Within B3LYP-D4/C-PCM with 12 explicit outer waters, Mn(C3H4N2)2(H2O)4²⁺ (aq) (octahedral, sextet, ligand bound by 2 ring N, protonated at ring N ×2; ligand, in any protonation state: imidazole) is found to have an average distance between Mn and the coordinating ring N of the ligand of 2.216 Å, a mean bond length ⟨Mn–O_w⟩ of 2.251 Å, a number of H-bonds donated to outer-shell waters of 7 and a number of HOH···solute hydrogen bonds from the outer waters of 2.